DFT results

Crystal & Symmetry & System & Functional & Result \\
\hline
orthorhombic ZrNiSi$_2$ & No. 31 & ε$_{biax}$ = -1.5% in the (010) plane & MACE-MPA-0 (machine-learned potential) & strain-induced change in total energy 4.650 meV atom⁻¹; mean in-plane stress σ$_∥$ (positive = tensile) -3.492 GPa \\
Sc4AlN5 & C2/m & +1.5% biaxial strain in the (010) plane & PET-OMAD-S (machine-learned potential) & strain-induced change in total energy 6.871 meV atom⁻¹; mean in-plane stress σ$_∥$ (positive = tensile) 6.762 GPa \\
tetragonal CsRbClI & No. 99 & ε$_{biax}$ = -2.4% in the (001) plane & MACE-MPA-0 (machine-learned potential) & strain-induced change in total energy 4.321 meV atom⁻¹; mean in-plane stress σ$_∥$ (positive = tensile) -0.623 GPa \\
tetragonal LiBeAs & No. 129 & +2% strain along [100], no Poisson relaxation & PET-OMat-S (machine-learned potential) & strain-induced change in total energy 2.681 meV atom⁻¹; tension-positive uniaxial stress 2.806 GPa \\
TaPtSe4 & C2/c & -0.75% uniaxial strain along [010] & PBE+D3(BJ) & strain-induced change in total energy 0.467 meV atom⁻¹; tension-positive uniaxial stress -0.825 GPa \\
monoclinic SrBiO$_3$ & No. 14 & ε$_{biax}$ = +1.5% in the (001) plane & DFT-PBEsol & strain-induced change in total energy 4.572 meV atom⁻¹; mean in-plane stress σ$_∥$ (positive = tensile) 3.370 GPa \\
wurtzite cadmium(II) sulfide & - & (0001)-plane biaxial strain: +1.6%, cell clamped out of plane & DFT (LDA) & strain-induced change in total energy 5.100 meV atom⁻¹; mean in-plane stress σ$_∥$ (positive = tensile) 2.308 GPa \\
monoclinic InBAl$_2$As$_4$ & No. 6 & -2.4% strain applied along the [100] axis & SevenNet-0 (machine-learned potential) & strain-induced change in total energy 2.404 meV atom⁻¹; tension-positive uniaxial stress -1.361 GPa \\
rhombohedral MnSnO$_3$ (manganese metastannate) & No. 161 & ε$_{biax}$ = -4.5% in the (0001) plane & PET-OMat-S (machine-learned potential) & strain-induced change in total energy 46.96 meV atom⁻¹; mean in-plane stress σ$_∥$ (positive = tensile) -13.88 GPa \\
trigonal ordered Hg$_{0.5}$Zn$_{0.5}$Se & No. 156 & ε$_{biax}$ = -0.8% in the (10-10) plane & DFT-r2SCAN & strain-induced change in total energy 0.964 meV atom⁻¹; mean in-plane stress σ$_∥$ (positive = tensile) -0.701 GPa \\
ordered GeS$_{0.25}$Se$_{0.25}$Te$_{0.5}$ & Pm, No. 6 & [100]–[010] shear strain: +3.38% & rev-vdW-DF2 & strain-induced change in total energy 3.505 meV atom⁻¹; τ 1.310 GPa \\
Ni2Ge & Pnma & +2.25% shear strain between [010] and [001] & PET-OMat-S (machine-learned potential) & strain-induced change in total energy 0.849 meV atom⁻¹; τ 1.008 GPa \\